First-principles data

* Os1 Re2 Ti2 W3 in No. 166, (01-18) facet: r²SCAN work function Φ 4.87 eV
* ordered ScGe0.5Si0.5 in No. 38, (110) facet: r2SCAN+rVV10 work function Φ 4.13 eV